Simulation summary

NaLiS2 in P63/mmc / DFT (PBEsol) / formation energy from the elements -0.91 eV atom⁻¹
VN in P63/mmc, started as NiAs type / DFT (PBE) / formation energy from the elements -1.08 eV atom⁻¹ [expt.: VN (fcc, Fm-3m): formation enthalpy -217.1 kJ/mol]
Mg6CdS7 in R-3m / DFT (PBE) / formation energy from the elements -1.29 eV atom⁻¹
K2MnAs2O7 in P-421m, no. 113 / PBE+U / formation energy from the elements -2.02 eV atom⁻¹